Relaxed structures from a DFT study of cleavage through a sheet of Zr on Ti sites in the (100) plane of TiN (Fm-3m); 2.79 Zr per nm² or 1 per 4 primitive cells of the plane, neutral cell, cut between atomic planes 2.12 Å apart, with Ti and N outermost on both sides

They can include metastable forms, forms that only their symmetry keeps from distorting, and reference structures, such as a clean host or a free molecule. Many lattices were held, and may come from another functional. Learned potentials proposed many of the starting structures, and made any amorphous part.

A slab (24 N, 23 Ti and 1 Zr atoms), relaxed in r2SCAN with the first 16 atoms held:
48
Lattice="5.9841 0 0 0 5.9841 0 0 0 23.1" pbc="T T F"
Ti 0.001 0 10.481
Ti 2.993 0 10.481
N 1.497 1.496 10.481
N 4.489 1.496 10.481
Ti 0.001 2.992 10.481
Ti 2.993 2.992 10.481
N 1.497 4.488 10.481
N 4.489 4.488 10.481
N 0.001 0 12.597
N 2.993 0 12.597
Ti 1.497 1.496 12.597
Ti 4.489 1.496 12.597
N 0.001 2.992 12.597
N 2.993 2.992 12.597
Ti 1.497 4.488 12.597
Ti 4.489 4.488 12.597
N 1.497 1.496 6.209
N 4.489 1.496 6.2
N 1.497 4.488 6.2
N 4.489 4.488 6.21
Ti 0.001 0 6.378
Ti 2.992 0 6.378
Ti 0.001 2.991 6.378
Ti 2.992 2.991 6.378
N 0.001 0 8.359
N 2.993 0 8.359
Ti 1.497 1.496 8.389
Ti 4.489 1.496 8.387
N 0.001 2.992 8.359
N 2.993 2.992 8.359
Ti 1.497 4.488 8.387
Ti 4.489 4.488 8.39
Ti 0.009 0.008 14.682
Ti 2.984 0.008 14.682
N 1.497 1.496 14.709
N 4.489 1.496 14.716
Ti 0.009 2.983 14.682
Ti 2.984 2.983 14.682
N 1.497 4.488 14.716
N 4.489 4.488 14.734
Ti 1.497 1.496 16.695
Ti 4.489 1.496 16.699
Ti 1.497 4.488 16.699
N 0.041 0.04 16.912
N 2.952 0.04 16.912
N 0.041 2.951 16.912
N 2.952 2.951 16.912
Zr 4.489 4.488 16.866

A periodic cell of the crystal with a sheet of the guest (Ti23ZrN24), relaxed in r2SCAN:
{"group": "P4/mmm", "cell": {"a": 5.984, "c": 12.808}, "sites": [["N", "1a", 0, 0, 0], ["N", "1c", 0.5, 0.5, 0], ["N", "2f", 0, 0.5, 0], ["N", "2g", 0, 0, 0.3327], ["N", "2h", 0.5, 0.5, 0.3282], ["N", "4i", 0, 0.5, 0.3326], ["N", "4k", 0.2435, 0.2435, 0.5], ["N", "8r", 0.25, 0.25, 0.1654], ["Ti", "1b", 0, 0, 0.5], ["Ti", "2e", 0, 0.5, 0.5], ["Ti", "2g", 0, 0, 0.1665], ["Ti", "2h", 0.5, 0.5, 0.1658], ["Ti", "4i", 0, 0.5, 0.1662], ["Ti", "4j", 0.2498, 0.2498, 0], ["Ti", "8r", 0.2468, 0.2468, 0.3301], ["Zr", "1d", 0.5, 0.5, 0.5]]}
